Compound & Symmetry & Case & Method & Summed spin population Σρ(In) [electrons] & Summed spin population Σρ(P) [electrons] & Summed spin population Σρ(Si) [electrons] \\
\hline
zinc-blende InP & F-43m & Si on In's site next to a vacancy of In, charge -1, spin 1/2, about C1 symmetry & hybrid DFT (HSE06) & 0.04 & 0.96 & 0.00 \\